1. tetragonal Ti4Au2Al3 [I4/mmm, tetragonal]: r²SCAN G-modulus 60 GPa, modulus of elasticity 155 GPa
2. hexagonal Ta6Nb3Tl3N4 [P63/mcm, hexagonal]: PBEsol G-modulus 92 GPa, modulus of elasticity 238 GPa
3. orthorhombic WO3 [Pnma, orthorhombic]: r2SCAN+rVV10 G-modulus 59 GPa, modulus of elasticity 142 GPa
4. triclinic Na15W4O20 [P-1, triclinic]: r2SCAN+U G-modulus 41 GPa, modulus of elasticity 102 GPa
5. orthorhombic KNaTe [Pnma, orthorhombic]: r2SCAN+rVV10 G-modulus 12 GPa, modulus of elasticity 30 GPa
6. Zn2Ni(BF4)2F6 [R-3]: r2SCAN+rVV10 G-modulus 25 GPa, modulus of elasticity 61 GPa
7. rhombohedral ordered ScAs0.5P0.5 [R-3m, rhombohedral]: LDA G-modulus 64 GPa, modulus of elasticity 161 GPa
8. triclinic ZnScGaTiO6 [P-1, triclinic]: r²SCAN G-modulus 62 GPa, modulus of elasticity 163 GPa
9. tetragonal Sc9Co4Ga2Ge [P4/mmm, tetragonal]: r²SCAN G-modulus 51 GPa, modulus of elasticity 127 GPa
10. NbMo3Co4Si4 [Cm]: r²SCAN G-modulus 164 GPa, modulus of elasticity 408 GPa
11. cubic LiMg3Pd8Sn4 [Pm-3m, cubic]: r²SCAN G-modulus 39 GPa, modulus of elasticity 106 GPa
12. Pd2Cu12AgAu9 [P4mm]: r²SCAN G-modulus 35 GPa, modulus of elasticity 97 GPa
13. monoclinic K2CN2 [C2/m, monoclinic]: r2SCAN+rVV10 G-modulus 15 GPa, modulus of elasticity 39 GPa
14. tetragonal Ta3Si [I-4, tetragonal]: r²SCAN G-modulus 92 GPa, modulus of elasticity 242 GPa
15. hexagonal Zr5Ge3 [P63/mcm, hexagonal]: r²SCAN G-modulus 80 GPa, modulus of elasticity 198 GPa
16. triclinic Pt3GaSi5 [P-1, triclinic]: r²SCAN G-modulus 39 GPa, modulus of elasticity 107 GPa
17. monoclinic Pd6InBi11 [C2, monoclinic]: r²SCAN G-modulus 19 GPa, modulus of elasticity 54 GPa
18. rhombohedral BaRhPd7Bi24 [R3, rhombohedral]: r2SCAN+rVV10 G-modulus 21 GPa, modulus of elasticity 57 GPa
19. trigonal AcO [P-3m1, trigonal]: r2SCAN+rVV10 G-modulus 23 GPa, modulus of elasticity 59 GPa
20. 2H-VS2: r2SCAN+rVV10 G-modulus 29 GPa, modulus of elasticity 74 GPa
21. LiCrSiO4 [Cmcm]: r2SCAN+U G-modulus 97 GPa, modulus of elasticity 244 GPa
22. tetragonal BeAl2GeAs4 [I-42m, tetragonal]: r²SCAN G-modulus 50 GPa, modulus of elasticity 123 GPa
23. trigonal LiSc2PSe2 [P-3m1, trigonal]: r2SCAN+rVV10 G-modulus 43 GPa, modulus of elasticity 106 GPa
24. Li2ThI6 [P321]: r2SCAN+rVV10 G-modulus 9 GPa, modulus of elasticity 24 GPa
25. monoclinic CrMoO4 [P21/c, monoclinic]: r2SCAN+U G-modulus 114 GPa, modulus of elasticity 294 GPa
26. trigonal MnNi2InN [P-3m1, trigonal]: r²SCAN G-modulus 68 GPa, modulus of elasticity 180 GPa
27. orthorhombic Cu2ReBr6 [Pnn2, orthorhombic]: r2SCAN+rVV10 G-modulus 10 GPa, modulus of elasticity 27 GPa
28. Ba4Tb8Rh14Ir9 [P2/m]: r²SCAN G-modulus 45 GPa, modulus of elasticity 122 GPa
29. Sr2SnTe4 [Ama2]: r2SCAN+rVV10 G-modulus 13 GPa, modulus of elasticity 32 GPa
30. MgAlSi2Te6 [P312]: r²SCAN G-modulus 8 GPa, modulus of elasticity 20 GPa
31. triclinic CoTi3O7 [P-1, triclinic]: r²SCAN G-modulus 80 GPa, modulus of elasticity 211 GPa
32. tetragonal TaAu2 [I4/mmm, tetragonal]: r²SCAN G-modulus 55 GPa, modulus of elasticity 149 GPa